First-principles data

* ZrAu₂Al₂(100) surface (space group P4/nmm), film 4.1 angstroms in thickness: LDA (remark: doubtful: it includes the strain energy of another functional's geometry) surface energy 1.60 J/m2
* YSc4Hf (space group Amm2), (010) surface, 9.8 Å film: HSE06 work function 3.18 eV
* LiSc₂BiO₆ (space group R3): r2SCAN+D3(BJ) calculated widest gap near the Fermi level 2.567 eV, calculated gap between filled and empty levels 2.567 eV
* RbPb₂Br₅ (space group I4/mcm), V_Pb[0], 32-atom supercell, referenced to the pure elements: HSE06 (remark: doubtful: it includes the strain energy of another functional's geometry) defect formation energy 3.86 eV
* Hf₃Se₂ (space group I4/mmm), 2D sheet, 1 monolayer: r2SCAN+rVV10 (remark: doubtful: the average over energy may be far from the value at the Fermi level itself, and can even change the other way) density of states within about 0.2 eV of the Fermi level 0.265 states/eV per atom
* Pd₂Pt₈Ag (space group C2/m): PET-OMat-S (machine-learned potential) elastic Debye temperature 216.6 K
* Mn₂Pd₃Au₆(100) surface (space group C2/m), film 8.6 angstroms in thickness: WC (remark: doubtful: it includes the strain energy of another functional's geometry) surface energy 1.75 J/m2
* MgSn₄Se₅ (space group C2/m): r2SCAN density of states within about 0.4 eV of the Fermi level 0.052 states/eV per atom
* MgTaN2 (space group I41/amd), (101) surface, 7.7 Å film: HSE06 (remark: doubtful) work function 2.28 eV
* Mg₂ScNbO₆ (space group R3), Cl_O (site 1 of 2), sublattice concentration 1/24: HSE06 lattice constant a 5.248 Å, lattice constant c 14.22 Å, mean distance from the doped site to its 4 nearest neighbours 2.393 Å, change in volume per atom 3.338 %
* Fe (space group Fm3̄m), Li_Fe, sublattice concentration 1/27: HSE06 (remark: doubtful: the cells may be in different spin or electronic states, so their differences needn't come from the stated change) net spin moment of the cell 77.92 μB
* ordered Hf₀.₇₅Zr₀.₂₅S₁.₇₅Te₀.₂₅ (space group P3m1): LDA (remark: doubtful) density of states within about 0.4 eV of the Fermi level 0.154 states/eV per atom
* V₅Cr (space group Cmmm): HSE06 (remark: doubtful: it includes the strain energy of another functional's geometry) energy of formation 0.13 eV/atom
* Ca₂Ni₃CuSi₂(112̄0) surface (space group P3m1), film 4.0 angstroms in thickness: HSE06 (remark: doubtful: it includes the strain energy of another functional's geometry) surface energy 1.32 J/m2
* HfS2Br2, Te substituting for S (site 2 of 2) in a sheet, 1 in 12: HSE06 ionization energy 6.47 eV
* Pd₇Cu₄In(001) surface (space group P1̄), film 19.8 angstroms in thickness: optPBE-vdW (remark: doubtful: it includes the strain energy of another functional's geometry) surface energy 1.42 J/m2